Computed values

ZrCu4Zn [F-43m], neutral Zn vacancy (V_Zn), supercell of 24 atoms; HSE03; mean density of states in a window of roughly ±0.4 eV centred on EF 0.387 states/eV per atom
Sc2S [P63mc], Se substituting for S, 1 in 8; WC; mean density of states in a window of roughly ±0.4 eV centred on EF 0.984 states/eV per atom
TiPd5Si [P4/mmm], neutral Ti antisite on the Si site (Ti_Si), supercell of 28 atoms; HSE06; mean density of states in a window of roughly ±0.4 eV centred on EF 0.223 states/eV per atom
MoRuIr6Co4 [P-1]; r²SCAN; mean density of states in a window of roughly ±0.4 eV centred on EF 1.005 states/eV per atom; spin polarization near the Fermi level -23.18 %; highest spin magnetic moment among all atomic sites 1.899 μ_B
ordered In0.75Ga0.25Te [Cmmm], neutral In vacancy (V_In) (site 1 of 2), supercell of 32 atoms; r²SCAN; mean density of states in a window of roughly ±0.4 eV centred on EF 0.365 states/eV per atom
CaLaAgSi3 [Fmmm], Al-on-Si substitution (Al_Si) (site 1 of 2), site fraction 1/12; r²SCAN; mean density of states in a window of roughly ±0.4 eV centred on EF 0.340 states/eV per atom
Co2ZrSi2 [I4/mmm], Sc-on-Co substitution (Sc_Co), site fraction 1/10; LDA; mean density of states in a window of roughly ±0.4 eV centred on EF 0.589 states/eV per atom
Ca2Cu3ZnGa4 [P-4m2], Ge substituting for Ga (site 3 of 3), 1 in 16; r²SCAN (remark: doubtful: the cells may differ in a second way, such as a distortion that only some of them made, so their differences needn't come from the stated change); mean density of states in a window of roughly ±0.4 eV centred on EF 0.376 states/eV per atom
CaCu12 [C2/m], neutral Cu vacancy (site 1 of 3), 26-atom cell; HSE06; mean density of states in a window of roughly ±0.4 eV centred on EF 0.234 states/eV per atom
L12 TaIr3 [Pm-3m]; sX-LDA; mean density of states in a window of roughly ±0.4 eV centred on EF 0.306 states/eV per atom
NbTaMo7 [Fmm2]; HSE06; mean density of states in a window of roughly ±0.4 eV centred on EF 0.392 states/eV per atom; mixing energy relative to NbMo8 and NbTa8 in the I4/mmm structure -51.51 meV per atom
Ti6InBi [Pm-3], neutral He in an interstitial position (He_i), supercell of 32 atoms; r2SCAN+D3(BJ)-ATM; mean density of states in a window of roughly ±0.4 eV centred on EF 1.341 states/eV per atom
Hf5Zr2C7 [I4/mmm]; HISS; mean density of states in a window of roughly ±0.4 eV centred on EF 0.085 states/eV per atom
SrAg5Al7 [Cm]; r²SCAN; mean density of states in a window of roughly ±0.4 eV centred on EF 0.240 states/eV per atom
Hf3Fe4In [C2/m]; PBEsol; mean density of states in a window of roughly ±0.4 eV centred on EF 1.077 states/eV per atom
SrAu2ZnSn [I-4m2], Cu-on-Zn substitution (Cu_Zn), site fraction 1/5; HSE06; mean density of states in a window of roughly ±0.4 eV centred on EF 0.379 states/eV per atom
Zr2Ti2GeSi [P4mm], Ga-on-Si substitution (Ga_Si), site fraction 1/4; HSE06; mean density of states in a window of roughly ±0.4 eV centred on EF 0.650 states/eV per atom
SrCaMg8Ge6 [I4/mmm]; HSE06; mean density of states in a window of roughly ±0.4 eV centred on EF 0.123 states/eV per atom
Cu6GaO8 [I4/mmm]; HSE12s; mean density of states in a window of roughly ±0.4 eV centred on EF 0.347 states/eV per atom
Mo2C [P-31m], B-on-C substitution (B_C) (site 1 of 2), site fraction 1/9; r²SCAN; mean density of states in a window of roughly ±0.4 eV centred on EF 0.599 states/eV per atom
Sc4GaC2Bi [P-6m2]; MS-B86bl; mean density of states in a window of roughly ±0.4 eV centred on EF 0.339 states/eV per atom
ordered NbW2.5Mo2.5 [C2/m], Re-on-W substitution (Re_W) (next to 3 Mo, 2 Nb and 3 W), doped with 6.67% rhenium; rMS-RPBEl; mean density of states in a window of roughly ±0.4 eV centred on EF 0.487 states/eV per atom
CaCu2O3 [Pmmn], Rh substituting for Cu, 12.5% Rh; MS-B86bl; mean density of states in a window of roughly ±0.4 eV centred on EF 0.376 states/eV per atom
UAsSb [P4/nmm], Sc-on-U substitution (Sc_U), site fraction 1/8; LDA; mean density of states in a window of roughly ±0.4 eV centred on EF 1.813 states/eV per atom; spin polarization near the Fermi level 11.17 %; net spin magnetization integrated over the cell 1.964 μ_B; highest spin magnetic moment among all atomic sites 1.560 μ_B